Computed values

Calculations on dehydroxylated pyrophyllite (Al2Si4O11) [P-1] (+1.5% strain along [010], no Poisson relaxation) with HSE06+D3(BJ) yield a calculated bandgap energy of 6.14 eV. With GGA-PBEsol, we obtain for TiRuFeGe [F-43m] (-1.5% [001] uniaxial strain) an elastic strain energy of 3.018 meV per atom and a uniaxial normal stress (compression negative) of -5.072 GPa. With EAM (force field), we obtain for Pd5Ni [P4/mmm] a minimum optical phonon frequency ω_min at the Γ point (imaginary modes negative) of 69.83 cm^-1. Calculations on Pt3Zn [I4/mmm] with r²SCAN (remark: without LO-TO splitting) yield an ω_max(Γ) of 186 cm^-1. With PET-OMat-S+D3(BJ) (machine-learned potential), we obtain for RbBaAs [P4/nmm] a formation energy per atom of -0.72 eV/atom. Calculations on NiAuIn [Imma] (+3% uniaxial strain along [010]) with r²SCAN yield a minimum optical phonon frequency ω_min at the Γ point (imaginary modes negative) of 20.02 cm^-1. Calculations on CsMgP [P4/nmm] with GGA-PBEsol yield a formation energy per atom of -0.66 eV/atom. With r²SCAN, we obtain for HfTi2Au9 [P-3m1] a magnetization M of 0.35 μB/atom. Calculations on CaRuNiO6 [P312] (in the unit cell of BaRuNiO6) with r²SCAN yield a calculated bandgap energy of 0.00 eV. Calculations on MgCd3SeTe3 [Pmm2] (-2% [010] uniaxial strain) with GGA-PBEsol (remark: without LO-TO splitting) yield an ω_max(Γ) of 270 cm^-1. With PBEsol on HSE06 bands with spin–orbit coupling, we obtain for CaZrN2 [R-3m] (at a pressure of 8 GPa) a directionally averaged electron mobility at room temperature of 425.3 cm2/V·s, an in-plane (basal) electron mobility at room temperature of 433.5 cm2/V·s, an electron mobility along the c axis at room temperature of 408.9 cm2/V·s, a one-third of the trace of the hole mobility tensor at room temperature of 201.8 cm2/V·s, a hole mobility within the (001) plane at room temperature of 238.8 cm2/V·s and a hole mobility parallel to c at room temperature of 127.7 cm2/V·s. Calculations on SrPtCuZn [R3m] (+2.4% [1-100] uniaxial strain) with GGA-PBEsol yield an electronic density of states near the Fermi level (within about 0.2 eV) of 0.393 states/eV per atom, a Fermi velocity averaged over the Fermi surface of 6.138 10⁵ m/s, an elastic strain energy of 3.874 meV per atom and a uniaxial normal stress (compression negative) of 2.361 GPa.